DFT results

| Formula | Symmetry | Case | Functional | Remark | Work function [eV] |
|---|---|---|---|---|---|
| Ca2Sb | I4/mmm, #139 | (1 0 0) face, 9.4 Å slab | DFT (PBEsol) | - | 2.9 |
| Cu2Sb-type manganese aluminum germanide | - | (1 0 0) face, 7.7 Å slab | rVV10 | - | 4.7 |
| AuPdSn8 | C222, #21 | (0 1 0) face, 17.4 Å slab | DFT (PBEsol) | - | 4.1 |
| Ge4Si2Ta3 | C2, #5 | (0 0 1) face, 6.7 Å slab | optB88-vdW | - | 4.5 |
| CaO4Zn3 | Amm2, #38 | (0 1 0) face, 7.8 Å slab | r2SCAN meta-GGA | doubtful: the cell's symmetry or starting geometry may have kept it from a lower structure | 5.3 |
| CoFe | - | (110) film, about 8 Å thick, with Al for the outermost Fe | r2SCAN meta-GGA | - | 4.7 |
| EuFe2As2 (europium iron arsenide) | I4/mmm, #139 | (1 0 1) face, 11.0 Å slab | DFT (PBEsol) | - | 4.6 |
| NiMn | R-3m | (10-10) surface, 3.5 Å film | DFT (PBEsol) | doubtful | 4.7 |